{"formula": "InP (indium monophosphide)", "sg": "F4̄3m, No. 216", "case": "Mn substituting for In at the (111) coherent twin boundary, a rotation twin, charge -1, relative to its site in the bulk on the polar fault's lower-energy side", "xc": "HSE06 on r2SCAN geometries (VASP)", "remark": "not checked against measurements; a relaxation didn't converge; uncertain by about 0.005 eV from the potential step across the fault", "relative energy of the site in a hexagonally stacked layer 1.3 Å from the fault centre towards the anion-terminated face [eV]": 0.003, "E_seg (cubic stacking, 2.1 Å from the fault midplane toward the cation face) [eV]": 0.019, "site energy at 4.7 Å from the fault center toward the anion face (cubic stacking) [eV]": 0.000}
{"formula": "BP (boron monophosphide)", "sg": "F4̄3m, No. 216", "case": "Zr substituting for B at the (111) coherent twin boundary, a rotation twin, charge +1, relative to its site in the bulk on the polar fault's lower-energy side", "xc": "PBEsol on rescaled r2SCAN geometries (VASP)", "remark": "not checked against measurements; uncertain by about 0.005 eV from the potential step across the fault", "relative energy of the site in a hexagonally stacked layer 1.0 Å from the fault centre towards the anion-terminated face [eV]": 0.275, "E_seg (cubic stacking, 1.6 Å from the fault midplane toward the cation face) [eV]": -0.050}
{"formula": "AlN (aluminium nitride)", "sg": "F4̄3m, No. 216", "case": "Si_N at the (111) intrinsic stacking fault, charge -1, relative to its site in the bulk on the polar fault's lower-energy side", "xc": "HSE06 on r2SCAN geometries (VASP)", "remark": "not checked against measurements; uncertain by about 0.02 eV from the potential step across the fault", "relative energy of the site in a hexagonally stacked layer 0.3 Å from the fault centre towards the anion-terminated face [eV]": 0.543, "E_seg (hexagonal stacking, 2.2 Å from the fault midplane toward the cation face) [eV]": 0.650, "site energy at 2.8 Å from the fault center toward the anion face (cubic stacking) [eV]": 0.096}
{"formula": "Ir (iridium)", "sg": "Fm3̄m, No. 225", "case": "tin as a solute on the (111) face, unreconstructed, with the B step (close-packed, with a triangular microfacet), on the vicinal (332) surface with terraces 12.5 Å wide, one Sn per 8.1 Å of step, relative to Sn in place of a top-layer Ir atom in the terrace's middle", "xc": "DFT (PBEsol)", "remark": "not checked against measurements", "site energy for substitution of a step-edge Ir atom [eV]": -0.87, "site energy of the solute embedded in the lower terrace in place of a top-layer iridium atom at the step foot [eV]": 1.34, "site energy of the solute adsorbed at the step, with a bulk reservoir for the extra iridium atom [eV]": -0.79, "E_site (solute adatom on the terrace, μ_Ir = E_bulk per atom) [eV]": -0.05}
{"formula": "Ag (metallic silver)", "sg": "Fm3̄m, No. 225", "case": "Ga substituting for Ag at the (111) coherent twin boundary, relative to its site in the bulk", "xc": "RPBE on rescaled r2SCAN geometries (VASP)", "remark": "not checked against measurements", "segregation energy in a hexagonally stacked layer 0.0 Å from the fault centre [eV]": -0.015, "site energy at 2.4 Å from the fault center (cubic stacking) [eV]": 0.000}
{"formula": "BAs", "sg": "F-43m", "case": "O on As's site at the coherent twin boundary on (111), a rotation twin, charge +1, relative to its site in the bulk on the polar fault's lower-energy side", "xc": "r2SCAN (VASP)", "remark": "not checked against measurements; uncertain by about 0.005 eV from the potential step across the fault", "E_seg (hexagonal stacking, 1.1 Å from the fault midplane toward the cation face) [eV]": -0.005, "site energy at 1.7 Å from the fault center toward the anion face (cubic stacking) [eV]": 0.067, "E_seg (cubic stacking, 3.8 Å from the fault midplane toward the cation face) [eV]": 0.056, "site energy at 4.5 Å from the fault center toward the anion face (cubic stacking) [eV]": -0.002, "E_seg (cubic stacking, 6.6 Å from the fault midplane toward the cation face) [eV]": 0.033}
{"formula": "W (wolfram)", "sg": "Im3̄m, No. 229", "case": "indium as a solute on the (110) face, unreconstructed, with the step along [1-11], on the vicinal (5 4 -1) surface with terraces 11.6 Å wide, one In per 8.2 Å of step, relative to In in place of a top-layer W atom in the terrace's middle", "xc": "RPBE on rescaled PBEsol geometries", "remark": "not checked against measurements", "site energy for substitution of a step-edge W atom [eV]": -0.24, "site energy of the solute embedded in the lower terrace in place of a top-layer tungsten atom at the step foot [eV]": 1.45, "site energy of the solute adsorbed at the step, with a bulk reservoir for the extra tungsten atom [eV]": -0.38, "E_site (solute adatom on the terrace, μ_W = E_bulk per atom) [eV]": 0.23}